Computed values

We ran HSE06 on Zr4SiSn (space group #97) and found that its DOS within ~0.2 eV of EF is 0.383 states/eV per atom.
When KNaIn2Si2 (space group #99) is calculated with HSEsol, the atomic volume is 26.0 Å^3/atom.
When BaNiGa2 (space group R-3m) is calculated with PBEsol, the DOS within ~0.2 eV of EF is 0.742 states/eV per atom, the average vF is 4.393 10⁵ m/s, the intraband plasma frequency ωp (isotropic average) is 4.744 eV, the unscreened plasma energy in the basal plane is 5.351 eV, the c-axis unscreened plasma energy is 3.203 eV and the ρ × λ (directional average) is 11.73 10⁻¹⁶ Ω m².
We ran MS-B86bl on NaSr2AcTe4 (space group #10) and found that its atomic volume is 38.2 Å^3/atom.
We ran r2SCAN+D3(BJ)-ATM on CdHgSTe (space group #160) and found that its atomic volume is 29.9 Å^3/atom.
When TiSi3C4 (space group #38) ((001) in-plane biaxial strain of +1%) is calculated with mBEEF, the atomic volume is 11.1 Å^3/atom.
When C11b Cr2Al (space group I4/mmm) (-0.8% biaxial strain in the (110) plane) is calculated with PBEsol, the lowest zone-center optical phonon frequency (negative if imaginary) is 224.1 1/cm.
We ran WC on L12 Ni3Co (space group #221) and found that its total magnetic moment per atom is 0.93 μ_B/atom. As measured, Co0.25Ni0.75 (alloy, Fm-3m) has a saturation moment per atom of 0.89 μB.
When Ge2Si (space group I41/amd) (+2% biaxial strain in the (110) plane) is calculated with r2SCAN, the lattice strain perpendicular to the (110) planes is -1.417 %.
When Cs3LuBrCl5 (space group #1) is calculated with PBEsol+D3 (remark: doubtful), the directionally averaged hole effective mass (harmonic mean) is 3.518 m₀.
When SrMg2TeO6 (space group #148) (P = 5 GPa) is calculated with HSE06, the theoretical smallest valence-to-conduction band gap at the same k-point is 5.653 eV.
When YNiB2 (space group #38) is calculated with PET-OMat-S (machine-learned potential), the lowest zone-center optical phonon frequency (negative if imaginary) is 127.5 1/cm.
When Hg2SiSeS3 (space group #1) is calculated with PBEsol (remark: without LO-TO splitting), the highest phonon wavenumber at q = 0 (without LO–TO splitting) is 499 1/cm.
When rutile stannic oxide (space group #136) (+3% equibiaxial strain in (100), other strain components zero) is calculated with rigid-ion Morse (force field), the E(ε) − E(0) is 30.85 meV per atom and the mean in-plane stress (negative in compression) is 12.85 GPa.
When CsAuZrF6 (space group #5) is calculated with r2SCAN (remark: without LO-TO splitting), the highest phonon wavenumber at q = 0 (without LO–TO splitting) is 575 1/cm.
We ran HISS on Ti2PdNiZn2In2 (space group P-4m2) and found that its bulk modulus B0 is 136 GPa.
We ran WC on rock-salt indium monotelluride and found that its DOS within ~0.4 eV of EF is 0.427 states/eV per atom.
When BaCu2In (space group #166) (using the BaPt2In cell parameters) is calculated with LDA, the DOS within ~0.2 eV of EF is 0.600 states/eV per atom and the average vF is 5.024 10⁵ m/s.
When Y2ScGaN4 (space group #47) is calculated with MACE-MPA-0+D3(BJ) (machine-learned potential), the atomic volume is 12.7 Å^3/atom.
We ran HSE12s on Mg2PtPd (space group I4/mmm) and found that its theoretical electronic band gap is 0.00 eV.
When LaRh2Pt3 (space group #65) is calculated with HSE06, the theoretical electronic band gap is 0.00 eV.
We ran PBEsol on CaMg2Te3 (space group Immm) (remark: without LO-TO splitting) and found that its highest phonon wavenumber at q = 0 (without LO–TO splitting) is 209 1/cm.
We ran r2SCAN on SbNO (space group #9) (remark: doubtful: two programs disagree under PBEsol) and found that its length of lattice vector a is 7.846 Å.
We ran DSH on InGa2BN4 (space group #160) and found that its theoretical smallest valence-to-conduction band gap at the same k-point is 2.323 eV.
When ScPdSn (space group F-43m) is calculated with r2SCAN, the calculated density is 6.938 g/cm³, the average nearest-neighbor distance is 2.759 Å, the length of lattice vector a is 6.371 Å and the ⟨d⟩ from the Pd site to its 8 NNs is 2.759 Å.
We ran r2SCAN on In2Al5As4Bi3 (space group R3m) (-0.8% uniaxial strain along [1-100]) and found that its lowest zone-center optical phonon frequency (negative if imaginary) is 17.57 1/cm.
When germanium(IV) sulfide (space group #122) ((110) in-plane biaxial strain of +2.4%) is calculated with HSE06, the lowest zone-center optical phonon frequency (negative if imaginary) is 91.16 1/cm.
We ran r2SCAN+rVV10 on In3GaSbAs3 (space group #38) and found that its atomic volume is 28.2 Å^3/atom.
When CdNiC2O6 (space group #148) is calculated with LDA, the total magnetic moment per atom is 0.20 μ_B/atom.
We ran r2SCAN on TaMoCo6 (space group #123) and found that its calculated density is 11.45 g/cm³, its average nearest-neighbor distance is 2.504 Å, its length of lattice vector a is 3.576 Å, its c-axis lattice parameter is 7.153 Å and its ⟨d⟩ from the Mo site to its 12 NNs is 2.507 Å.
We ran r2SCAN on AuPt (space group Pmmn) and found that its calculated density is 19.87 g/cm³, its average nearest-neighbor distance is 2.807 Å, its length of lattice vector a is 2.832 Å, its unit-cell edge length b is 3.944 Å, its c-axis lattice parameter is 5.865 Å and its ⟨d⟩ from the Pt site to its 11 NNs is 2.823 Å.
When hafnium germanate (space group #141) is calculated with LDA, the bulk modulus B0 is 229 GPa. When HfGeO4 (I41/a) is measured, the bulk modulus is 242 GPa.